{"compound": "PtMo3Nb4", "space_group": "#47", "system": "(001)-plane biaxial strain: +4.5%", "method": "GGA-PBEsol", "near-Fermi-level density of states (DOS, window half-width ≈ 0.2 eV) [states/eV per atom]": 0.723, "total energy per atom referenced to zero strain [meV per atom]": 60.89, "⟨σ∥⟩ (tension positive) [GPa]": 12.40}
{"compound": "Zn3Al", "space_group": "#166", "system": "(0001)-plane biaxial strain: +3%", "method": "r2SCAN-L", "near-Fermi-level density of states (DOS, window half-width ≈ 0.2 eV) [states/eV per atom]": 0.282}
{"compound": "GaZn2PtBa", "space_group": "#107", "method": "MS0", "near-Fermi-level density of states (DOS, window half-width ≈ 0.2 eV) [states/eV per atom]": 0.490}
{"compound": "NbRh2Al3", "space_group": "P4/mmm", "system": "-1% biaxial strain in the (001) plane", "method": "GGA-PBEsol", "near-Fermi-level density of states (DOS, window half-width ≈ 0.2 eV) [states/eV per atom]": 0.379, "total energy per atom referenced to zero strain [meV per atom]": 2.554, "⟨σ∥⟩ (tension positive) [GPa]": -3.012}
{"compound": "GaTa", "space_group": "#63", "method": "r²SCAN", "near-Fermi-level density of states (DOS, window half-width ≈ 0.2 eV) [states/eV per atom]": 0.209, "avg. Fermi velocity vF [10⁵ m/s]": 5.359}
{"compound": "FeB-type titanium monosilicide", "space_group": "#62", "system": "(100)-plane biaxial strain: +1.6%", "method": "v2-sregTM", "near-Fermi-level density of states (DOS, window half-width ≈ 0.2 eV) [states/eV per atom]": 0.304}
{"compound": "AlNb", "space_group": "#194", "method": "optB88-vdW", "near-Fermi-level density of states (DOS, window half-width ≈ 0.2 eV) [states/eV per atom]": 0.661, "avg. Fermi velocity vF [10⁵ m/s]": 4.740}
{"compound": "AlCuMg6", "space_group": "#38", "method": "LDA", "remark": "doubtful", "near-Fermi-level density of states (DOS, window half-width ≈ 0.2 eV) [states/eV per atom]": 0.303}
{"compound": "Ni3PtCa2", "space_group": "#166", "method": "GGA-PBEsol", "near-Fermi-level density of states (DOS, window half-width ≈ 0.2 eV) [states/eV per atom]": 0.869, "Voigt–Reuss–Hill shear modulus [GPa]": 53.83, "Hill-averaged Young's modulus [GPa]": 140.2, "c11 [GPa]": 185.0, "c12 [GPa]": 77.77, "c13 [GPa]": 82.68}
{"compound": "ZnRu3V2", "space_group": "#123", "system": "uniaxial [001] strain of -2.4%, laterally clamped", "method": "GGA-PBEsol", "near-Fermi-level density of states (DOS, window half-width ≈ 0.2 eV) [states/eV per atom]": 0.661, "total energy per atom referenced to zero strain [meV per atom]": 8.984, "σ (uniaxial, tension positive) [GPa]": -9.354}
{"compound": "Sc3MgAg2", "space_group": "P4/mmm", "method": "LDA", "near-Fermi-level density of states (DOS, window half-width ≈ 0.2 eV) [states/eV per atom]": 1.062}
{"compound": "Ti2Si", "space_group": "#129", "method": "vdW-DF-cx", "near-Fermi-level density of states (DOS, window half-width ≈ 0.2 eV) [states/eV per atom]": 0.910}
{"compound": "IrLa2", "space_group": "#164", "method": "GGA-PBEsol", "near-Fermi-level density of states (DOS, window half-width ≈ 0.2 eV) [states/eV per atom]": 0.831, "avg. Fermi velocity vF [10⁵ m/s]": 4.061, "orientationally averaged unscreened plasma frequency [eV]": 3.715, "ħω_p,ab [eV]": 3.794, "Drude ħω_p (c-axis component) [eV]": 3.551, "ρ × λ (directional average) [10⁻¹⁶ Ω m²]": 17.85}
{"compound": "Ni2W", "space_group": "#71", "method": "OFR2", "near-Fermi-level density of states (DOS, window half-width ≈ 0.2 eV) [states/eV per atom]": 0.592, "avg. Fermi velocity vF [10⁵ m/s]": 4.198}
{"compound": "CuRh2Ge", "space_group": "#225", "method": "GGA-PBEsol", "near-Fermi-level density of states (DOS, window half-width ≈ 0.2 eV) [states/eV per atom]": 0.387, "avg. Fermi velocity vF [10⁵ m/s]": 5.211, "Voigt–Reuss–Hill shear modulus [GPa]": 80.10, "Hill-averaged Young's modulus [GPa]": 215.5, "c11 [GPa]": 310.2, "c12 [GPa]": 192.2}
{"compound": "Sr2Au3Si", "space_group": "R-3m", "method": "r2SCAN-L", "near-Fermi-level density of states (DOS, window half-width ≈ 0.2 eV) [states/eV per atom]": 0.381}